PBE+D3(BJ) run on monoclinic ZrSnS₄ [P2/m] (remark: doubtful) finished: modulus of rigidity (Hill average) = 21.53 GPa, VRH Young's modulus = 53.93 GPa, polycrystalline Poisson's ratio ν (Hill average) = 0.253
MACE-MPA-0 (machine-learned potential) run on tetragonal InAgTe₂ [P-42₁m], +4.5% isotropic strain within the (100) plane finished: elastic strain energy = 14.06 meV/atom, mean biaxial stress (tension positive) = 1.579 GPa
revTPSS run on A15 Ta₃Ge (remark: doubtful: it includes the strain energy of another functional's geometry) finished: formation energy per atom = -0.22 eV atom⁻¹
PBE+U run on tetragonal EuIr₄P₄ [P4₂/nmc] finished: net magnetization = 0.79 μ_B/atom
HSE06 run on TiVO4 [I-4m2], +1.2% uniaxial strain along [001] finished: theoretical band gap = 0.00 eV
PBEsol run on hexagonal Mg₂AsTe₂ [P6₃/mmc], 3 GPa finished: density of states N(E) averaged over approximately EF ± 0.2 eV = 0.645 states/eV per atom
PBEsol run on hexagonal Ti₃CrW₂N₆ [P-6] finished: ρ = 8.918 g/cm^3, average nearest-neighbour interatomic distance = 1.992 Å, unit cell dimension a = 5.003 Å, unit-cell edge length c = 5.560 Å, avg. NN distance at the W site (6 neighbors) = 2.086 Å
PET-OMat-S (machine-learned potential) run on monoclinic PdPt₃Ni₄Si₈ [Pm], 10 GPa finished: mean atomic volume = 13.0 Å3/atom
PET-OMat-S+D3(BJ) (machine-learned potential) run on gray selenium (Se) finished: lowest optical phonon frequency at Γ (imaginary shown as negative) = 114.1 cm^-1
PBEsol run on tetragonal Zn₄SSeTe₂ [P-42m] finished: lowest optical phonon frequency at Γ (imaginary shown as negative) = 62.36 cm^-1
AM05 run on rhombohedral WMo [R3], -1.2% isotropic strain within the (10-10) plane finished: theoretical band gap = 0.00 eV
revTPSS run on tetragonal WNbCo₆ [P4/mmm], +3.6% isotropic strain within the (001) plane finished: density of states N(E) averaged over approximately EF ± 0.2 eV = 0.989 states/eV per atom